Crystal	Theory	Remark	Mass per unit volume [g/cm³]	Young's modulus [GPa]	⟨CN_cation⟩	Average distance between bonded atoms [Å]	Formation energy E_f [eV per atom]
Si–Al–O glass (20.5 at.% Si, 15.4 at.% Al and 64.1 at.% O)	r²SCAN+rVV10	a learned potential made the glass	2.494	84.6	4.11	1.693	-3.02
Al–Zr–Hf–La–O glass (24.6 at.% Al, 8.7 at.% Zr, 2.3 at.% Hf, 2.3 at.% La and 62.2 at.% O)	r²SCAN+rVV10	a learned potential made the glass	4.496	140	5.24	1.983	-3.40